Calculated properties

crystal; space group; case; method; remark; result
Si(111), with one OH on each top Si atom; -; ordered monolayer of the aminosilane C16H37NSi (O-H* + R-SiMe2(NMe2) → O-SiMe2R* + HNMe2, R = dodecyl), 2.23 molecules per nm², 2 per cell; r2SCAN+rVV10 on rev-vdW-DF2 geometries; "this kind of calculation missed its lab check; such changes were mostly too negative"; work function shift relative to the uncoated surface, from the vacuum potential step in the absence of band bending -0.17 eV
α-Al2O3; R-3c; La on Al's site next to interstitial O, charge +1, spin 1/2, about C1 symmetry, nucleus: O with 1 O at 1.32 Å, 1 Al at 1.78 Å and 1 La at 2.56 Å, part of the defect and with the most spin; DFT-HSE06; -; "¹⁷O HFC principal value Aii (lowest in magnitude) 52.2 MHz; intermediate-magnitude principal value of the ¹⁷O hyperfine tensor 53.3 MHz; largest-magnitude principal value of the ¹⁷O hyperfine tensor -224 MHz; core-polarization contribution to the ¹⁷O isotropic hyperfine coupling constant 76.4 MHz"
the gas-phase ligand exchange Ru(CH2CHCH2)2(cod) + Si2H6 → RuH(CH2CHCH2)(cod) + CH2CHCH2SiH2SiH3; -; cod: 1,5-cyclooctadiene; PBE0-D3(BJ)//ωB97X-D3(BJ); not checked against measurements; enthalpic barrier at 298 K from infinitely separated reactants along the singlet reaction path 97.0 kJ mol⁻¹
monoclinic HfO2; P21/c; Ir on Hf's site, charge 0, spin 1/2, about C1 symmetry, nucleus: O with 1 Ir at 2.13 Å and 3 Hf at 2.17 to 2.32 Å, 2.13 Å from the atom with the most spin; PBEsol on HSE06 geometries; -; "¹⁷O isotropic hyperfine coupling constant -6.54 MHz; anisotropic part b of the ¹⁷O hyperfine interaction (A∥ = a_iso + 2b) -3.50 MHz; e²qQ/h for ¹⁷O -4.08 MHz; N↑ − N↓ in the atom's Voronoi cell 0.021 electrons"
vanadium-doped silicon (Fd-3m) with a substitutional dopant concentration of 7.7×10²⁰ cm⁻³ (1.56 at.%); -; periodic array of neutral dopants, at the undoped r2SCAN lattice; DFT-r2SCAN; -; "mean normal strain (εxx + εyy + εzz)/3 on freeing the cell 0.167 %; ratio of linear lattice strain to dopant concentration, ε/N 2.16 Å^3"
previously adsorbate-free (110) face of GaAs loaded with 6.7 HCl per square nanometer; -; 1.35 nm² cell; HSE06//r2SCAN+rVV10; "a rebuilt layer, which a real surface needn't reach; r2SCAN+rVV10 missed its lab check on level shifts"; ΔE_vac vs. the unmodified surface (referenced to the potential deep in the slab) -0.42 eV
dimerized Ge(100)-(2×1) slab with one Ge–SH and one Ge–H bond per dimer (all Ge–SH on the same side of the row); -; band of the torsion of SH bonded to Ge (one mode per cell) at the reacting site after the step S-H* + Hf(NMe2)4 → S-Hf(NMe2)3* + HNMe2, 1.3 nm² cell; DFT-PBEsol; the product may have lower forms; harmonic frequency ω 405 cm^-1
α-cristobalite SiO2(101) with 4.9 single silanols per nm²; -; band of the O-H stretch of weakly hydrogen-bonded OH bonded to Si (one mode per cell) at the reacting site before the step O-SiH2I* + H2O → O-SiH2(OH)* + HI (earlier: SiH2I2 binds at O-H and loses I as HI), 1.6 nm² cell; DFT-PBEsol; "not checked against measurements; rough, from few k-points"; in-plane infrared intensity Ix + Iy per cell 670 km/mol
non-crystalline In-Ga oxide of metal composition In:Ga = 1:5; -; O atom (neighbours Ga at 1.83 Å (which has 5 O), Ga at 1.83 Å (5 O), Ga at 2.04 Å (5 O)), defect-free, quenched sample 3, 1 eV broadening, energy scale calibrated to ZnO's measured peak; r2SCAN with a full core hole; "such values missed their lab check; a learned potential made the glass"; "O K-edge onset energy (σ = 0.25 Mb) 532.58 eV; O K-edge XAS centroid (528–548 eV) 539.00 eV; location of the 1st of 3 maxima in the O K-edge absorption cross-section 535.0 eV; O K-edge absorption peak energy (2nd of 3 peaks) 540.4 eV; O K-edge XAS peak energy E_peak (3rd of 3) 544.5 eV"
non-centrosymmetric orthorhombic Pca21 Hf0.5Zr0.5O2 with S on 1.56% of the anion positions; -; stress-free, one quasi-random Hf16Zr16O63S cell, lowest unconstrained path found for polarization reversal in 32 formula units; r2SCAN+rVV10; -; "cell volume per cation at the saddle point 33.72 Å^3; calculated band gap (at the transition state) 3.76 eV"
non-crystalline In–Ga–Zn oxide with [In]:[Ga]:[Zn] = 5:1:6; -; "Zn atom (bonded to 5 O; 3.85 Å from the defect) at interstitial H (charge +1; as a hydroxyl; nearest metals Zn at 2.4 Å, Zn at 2.4 Å, In at 2.6 Å, Ga at 2.7 Å and In at 2.9 Å)"; HSE06 on r2SCAN geometries; "such values missed their lab check; a learned potential made the glass"; ⁶⁷Zn quadrupolar coupling constant C_Q -22.2 MHz
[Ce(C6H5O7)(OH)(H2O)4]− in water; -; "dodecahedral, doublet, ligand bound by 1 alcohol OH and 2 carboxyl O, protonated at coordinated alcohol O; ligand, in any protonation state: citrate"; ωB97M-V/SMD//B3LYP-D4 with 12 explicit outer waters; -; total intrinsic atomic orbital (IAO) charge on the outer waters -0.35 e
the reaction O2* → 2 O* on Al/Cu-terminated θ-CuAl2(101); -; -; rev-vdW-DF2; "this method missed its lab check; it probably has a faster way to split"; "ETS − EIS, with the adsorbed reactant as initial state 0.05 eV; transition-state level on the energy profile, with the gas-phase reactant as zero -3.01 eV"
cubic Mo (molybdenum); Im-3m; random distribution of Ga on the Mo sublattice, 12.0 per 100 lattice sites, atoms at rest, averaged over directions; r2SCAN + Kubo-Greenwood on PBEsol geometries; -; "residual resistivity ρ0 84.2 μΩ cm; residual resistivity per unit defect concentration 7.0 μΩ cm per % of sites"
one adsorbed copper atom at a step with a triangular microfacet (B type) on the (0001) surface of zirconium; -; -; r2SCAN+rVV10; the slab's magnetism may be an artefact; energy at the lower step edge relative to the terrace -0.531 eV
superlattice of alternating (111) layers of perovskite BaTiO3 and CaTiO3; -; 1 and 1 cation planes in turn, stress-free, space group R3; DD-PBE0 on r2SCAN+rVV10 geometries; not checked against measurements; calculated band gap 4.14 eV
gaseous In(hmds); -; name: (bis(trimethylsilyl)amido)indium; G0W0@ωB97X-D3(BJ)//ωB97X-D3(BJ); not checked against measurements; "binding energy of occupied level 14 counted down from the HOMO, degenerate levels counted once 21.8 eV; binding energy of occupied level 15 counted down from the HOMO, degenerate levels counted once 22.1 eV; binding energy of occupied level 16 counted down from the HOMO, degenerate levels counted once 22.8 eV; binding energy of occupied level 17 counted down from the HOMO, degenerate levels counted once 23.5 eV; binding energy of occupied level 18 counted down from the HOMO, degenerate levels counted once 24.0 eV; binding energy of occupied level 19 counted down from the HOMO, degenerate levels counted once 24.6 eV"
polar orthorhombic (Pca21) HfO2 with Mg on 3.12% of the cation sites and W on 3.12% of the cation sites; -; stress-free, one quasi-random Hf30MgWO64 cell, single domain, axis 1 the long one and 3 along the polarization as counted from fluorite; DFT-r2SCAN; not checked against measurements; "d33 piezoelectric coefficient -1.6 pm/V; d31 piezoelectric coefficient -5.6 pm/V; d32 piezoelectric coefficient -1.5 pm/V; d15 piezoelectric coefficient -4.3 pm/V; d24 piezoelectric coefficient 6.6 pm/V; d33,f with in-plane substrate clamping, along c -3.47 pm/V"
gas-phase addition W((CH3)3CN)2(N(CH3)2)2 + SiH2Cl2 → W(SiH2ClNC(CH3)3)((CH3)3CN)(N(CH3)2)2Cl; -; -; ωB97X-D3(BJ); -; "Si···Cl separation in the product after cleavage of this bond 3.75 Å; MBO of the broken Si–Cl bond in the product 0.00; W-Cl distance in the product (new bond) 2.45 Å; Mayer bond order between the newly bonded W and Cl atoms in the product 0.86; Si-N distance in the product (new bond) 1.71 Å; Mayer bond order between the newly bonded Si and N atoms in the product 1.10"
Ga_Si substitutional defect near the Si3N4/Al0.25Ga0.75N interface, polar-face model; -; 1.9 Å into the amorphous Si3N4 from interface 1, the metal face, (0001), of Al0.25Ga0.75N against Si3N4, at a site bonded to 4 N, Fermi level at the VBM of Al0.25Ga0.75N, against α-Ga and Si; HISS; "one site in one model; the defect moves or rebonds away from this site; a hybrid's energy for a metal is a doubtful reference; not checked against measurements"; "E_f (q = 0) 3.97 eV; E_f (q = -1) 5.35 eV"
ordered Hf0.5Zr0.5O2; Pc; (H(i) + Sc(Hf)) complex, polar orthorhombic phase, Hf and Zr in alternate (001) planes, charge 0, atom: O with 1 H at 0.97 Å, 1 Sc at 2.17 Å, 1 Hf at 2.24 Å and 1 Zr at 2.31 Å, 1.0 Å from the defect; PBEsol ΔSCF on r2SCAN geometries; such values missed their lab check; "ΔEB(O 1s) relative to the same site in the perfect lattice 1.93 eV; O 1s core-level shift with respect to the site-averaged pristine bulk value 1.70 eV"
Pd_W defect 2.2 Å below the W(110) surface; -; -; rev-vdW-DF2; this method missed its lab check on pure metals; "energy to replace one tungsten atom with palladium using the elemental solids as reservoirs 1.12 eV; E_segr from a like site at 4.4 Å depth to this site (negative if exothermic) -0.08 eV"
hydrogen loss from adsorbed CH3CH(CH3)OH (CH3CH(CH3)OH* → CH3C(CH3)OH* + H*) on the Ir(111) slab carrying 1.9 preadsorbed C5H4Me groups per nm²; -; 1.61 nm² cell; harmonic transition-state theory on optB88-vdW//rev-vdW-DF2; "the same calculation in rev-vdW-DF2 missed its lab check on clean surfaces' barriers; may be too fast, as any rise to the separated fragments isn't counted"; "lg(k_fwd/s⁻¹) at 200 °C 5.6; lg(k_fwd/s⁻¹) at 300 °C 6.8; lg(k_fwd/s⁻¹) at 400 °C 7.7"
Zn_Hf defect near the interface between amorphous HfO2 and the amorphous InGaZn4O7 beneath it; -; 1.0 Å into the amorphous HfO2 from interface 2, at a site bonded to 7 O; DFT-HSE06; one site in one model; "M_tot (spin) for charge state +2 0.00 μ_B; shortest bond length of the Zn atom, to O, charge state +2 1.955 Å; IAO atomic charge of Zn for the defect in charge state +2 1.52 e"
SiO2 on (111) silicon (model 2); -; "O atom (bonded to 2 Si at 1.60 to 1.62 Å with an angle of 161°; 4.1 Å from the defect's centre; 1.9 Å into the amorphous SiO2 from the interface) at a Si dangling bond (backed by three Si, a centre of the Pb family) (charge 0; spin moment 1 μB; 1.1 Å into the Si from the interface) in a stack"; PBEsol ΔSCF on HSE06 geometries; "atoms' shifts narrowly missed their lab check; one small model of the interface; the mean of any spin-split line"; EB − ⟨EB⟩ for O 1s (average taken inside the amorphous SiO2 without the defect) -0.49 eV
Cl diffusion in bulk Rh; -; -; DFT-r2SCAN; this method missed its lab check; "activation energy for migration of the Cl–vacancy pair on Rh sites 2.29 eV; migration barrier of the Cl interstitial or interstitialcy 1.36 eV"
ZB indium monoarsenide; -; Cd(In) defect, charge -1, no free-carrier scattering, 1e20 defects/cm³; PBEsol (partly with r2SCAN force constants) + T-matrix and Boltzmann transport; "the same calculation in r2SCAN missed its lab check on dopants that give free carriers; the defect's scattering is probably a little low; the host's gap nearly or wholly closes in this functional"; "mean phonon relaxation rate due to defect scattering at 0.5 THz 0.020 ns⁻¹; mean phonon relaxation rate due to defect scattering at 1 THz 1.4 ns⁻¹; mean phonon relaxation rate due to defect scattering at 1.5 THz 21 ns⁻¹; mean phonon relaxation rate due to defect scattering at 2 THz 22 ns⁻¹"
•As≡Ga2Al dangling bond with an added H, near the Al2O3/GaAs(001) interface with As termination; -; 1.0 Å into the GaAs from interface 2, the lower As-terminated (001) face of GaAs against Al2O3; HISS; "one site in one model; shallow levels aren't counted; a lower structure may be missing"; "equilibrium trap charge state with the Fermi level at Ev of GaAs 2 e; thermodynamically stable charge state at EF = E_CBM in GaAs 0.00 e"
4H-SiC(0001) with 1 ML of OH atop the surface Si atoms; -; band of the symmetric Mo-O stretch of O bonded to Mo (one mode per cell) at the reacting site after the step O-H* + MoO2Cl2 → O-MoO2Cl* + HCl, 1.0 nm² cell; DFT-PBEsol; "not checked against measurements; an idealized termination; the product may have lower forms"; IR intensity per cell with the field normal to the surface 75 km/mol
tetragonal RuO2 (ruthenia); P4_2/mnm; one P atom captured by the O monovacancy, P next to 3 O, host Ru displaced off the lattice sites; DFT-r2SCAN; run without spin, though r2SCAN would give the crystal moments; "minimum P-O distance 1.57 Å; off-center displacement of P from the vacancy at the nearest ideal Ru site 0.58 Å; distance from P to the nearest O vacancy 2.2 Å"
Ge dangling bond back-bonded to two Ge and one O near the Al2O3/Ge(001) interface; -; 0.3 Å into the Ge from interface 2, the lower (001) face of Ge against Al2O3, total charge 0, reaction: Ge-H → bare Ge + H on a nearby anion; DFT-r2SCAN; "one path at one site in one model; the products have a lower arrangement; not checked against measurements"; "reverse energy barrier 0.38 eV; energy of the final state relative to the initial state 0.07 eV"
aqueous oxidation of the Si-Ge bond of SiH2-Ge on an edge of a ten-atom cage cut from silicon and capped with H, as on a (100) face, with Si elsewhere (a cluster model of SiGe) by peracetic acid; -; 3 further explicit waters, etchant at 1 mol/L, one-step oxidation; r2SCAN-D4/SMD//B3LYP-D4; "this method missed its lab check; a structure keeps a stray imaginary mode; ωB97M-V's barriers for Ge and SiGe are far above those from measured etch rates"; "Δ‡G at 25 °C (greatest increase from the reactants or any preceding local minimum) 73.9 kJ mol⁻¹; log10 of the per-bond transition state theory rate in s⁻¹ at 25 °C in 1 M etchant -0.2"